Calculated properties

4H-SiC, pair made of vanadium on the Si site and the F interstitial, 4H polytype, charge -2, spin 1, on the hexagonal site of Si, about Cs symmetry, nucleus: F with 2 Si at 1.86 Å and 1 V at 1.92 Å, part of the defect, 1.92 Å from the atom with the most spin | PBEsol on HSE06 geometries (remark: in a test radical the isotropic part was over 25% off the all-electron value) | isotropic ¹⁹F hyperfine coupling constant -3.74 MHz | ¹⁹F dipolar hyperfine coupling T (A∥ = A_iso + 2T) 6.82 MHz
amorphous Ga-Zn-O with Ga:Zn = 2:1, Ga atom (bonded to 4 O at 1.80 to 1.89 Å) (the lower in coupling of 2 such), defect-free, melt-quenched sample 3 | HSE06 on r²SCAN geometries (remark: such values missed their lab check; a learned potential made the glass) | ⁷¹Ga C_Q -17.1 MHz
trigonal V₂N (space group No. 162), Ga dissolved, element-rich limits at μ_i = μ_i(pure element) or where a vacancy formation energy reaches zero, other compounds neglected | PBEsol on r²SCAN geometries (remark: the same calculation in r2SCAN missed its lab check) | equilibrium activation energy Q for diffusion via V vacancies in the V-rich limit, measured from its lowest-energy site 5.49 eV | equilibrium E_a for V-vacancy-assisted diffusion from the ground-state site, N-rich 3.80 eV
Zn at the fcc Cu Σ13 (431)[1̄11] symmetric tilt boundary, solute coverage of one atom per 0.98 nm² | RPBE (remark: only its sign in r2SCAN was checked against measurements) | change in Griffith work of interfacial separation per solute atom (Rice-Wang, negative if embrittling), solute kept at the site where cleavage finds it -0.03 eV
fourth transition state in the aqueous cleavage of the Si-H bond of SiH(NH2)2-H (a cluster model of hydrogen-rich nitride or polysilazane) by water, 3 further explicit waters, in pure water, associative path; at this point: Si-O forms and 2 H transfers | ωB97M-V/SMD//B3LYP-D4 | WBI of the Si–H bond to the leaving group 0.85 | charge of the central Si in Knizia's intrinsic atomic orbital scheme 1.25 e | charge of the departing H atom in the intrinsic atomic orbital basis -0.23 e | WBI of the forming Si–O bond 0.18
ZrSe₂-supported ZrSSe layer (Se-Zr-S upward) in AbC BaC registry, anion positions in capital letters, lowest plane first, strained to remove the lattice mismatch | rev-vdW-DF2 with spin-orbit coupling (remark: not checked against measurements; rough, as the gap is nearly or fully closed) | calculated energy gap 0.15 eV
a shorted capacitor of polar (Pca21) Hf0.5Zr0.5O2 (001) between Mo(110) electrodes, 8 cation planes thick, ordered alloy, bcc Mo strained to fit the film, abrupt single-domain model, polarization counted from cubic fluorite, with Ta in place of all the outermost cations and 1/2 O added for each outermost cation at its top interface, polarized away from the top interface | TASK on r²SCAN+rVV10 geometries (remark: not checked against measurements) | internal electric field along the film normal (positive along the polarization) -3.9 MV/cm
gas-phase oxidative addition TaHCp2 + H2O → TaH2Cp2(OH) | transition-state theory with Eckart tunneling on PBE0-D3(BJ)//ωB97X-D3(BJ) (remark: the same calculation in ωB97M-V missed its lab check on rates; needs a change of spin, so may be far slower; may be far slower at low pressure; a path in another spin may be far faster; strong spin-orbit coupling is left out) | log10 k_HPL (singlet pathway, T = 100 °C, k in cm³/molecule/s) -15.3 | log10 k_HPL (singlet pathway, T = 200 °C, k in cm³/molecule/s) -15.0 | log10 k_HPL (singlet pathway, T = 300 °C, k in cm³/molecule/s) -14.8 | log10 k_HPL (singlet pathway, T = 400 °C, k in cm³/molecule/s) -14.6
amorphous In-Ga-Zn oxide (In:Ga:Zn = 2:3:1), O atom (neighbours Ga at 1.86 Å (which has 4 O), In at 2.08 Å (5 O), In at 2.09 Å (6 O)), defect-free, quenched sample 5 | r²SCAN ΔSCF (remark: not checked against measurements; a learned potential made the glass) | O 1s core-level binding energy shift relative to the O average in the defect-free film -0.19 eV
H atom adsorbed on Ru(101̄5) at a B precoverage of 23.6 nm⁻², simulation cell of 1.35 nm² in the surface plane | r²SCAN+rVV10//rev-vdW-DF2 (remark: the same calculation in rev-vdW-DF2 missed its lab check on clean surfaces; the search may have missed a lower arrangement of the layer) | formation energy referenced to gas-phase H₂ -0.75 eV | coverage-induced change in adsorption energy from the clean surface (positive if weaker) 0.01 eV
2H-WS₂ (space group No. 194), pair made of N on the S site and N on the S site, 2H polytype, at the measured lattice, charge 0, Cs symmetry, local vibrational mode: the 8th highest of 8, mostly of atoms other than the defect's N and N, in a phonon gap | r2SCAN meta-GGA (remark: its lab check passed, but had no case like this) | harmonic frequency ω 194 1/cm
cubic Cu₂O (space group No. 224), pair made of Cl on the O site and the H interstitial, charge 0, C1 symmetry, atom: the defect's H, with 3 Cu as neighbours | r2SCAN meta-GGA (remark: the structure may be metastable in r2SCAN; may depend on the cell's size and k-points) | highest local vibrational mode (LVM) frequency with only this atom allowed to move 1549 1/cm | Einstein-oscillator wavenumber ν̃_E for one atom vibrating along its second-stiffest axis in an otherwise rigid lattice 1370 1/cm | lowest principal Einstein frequency of the atom with the rest of the lattice held fixed 927 1/cm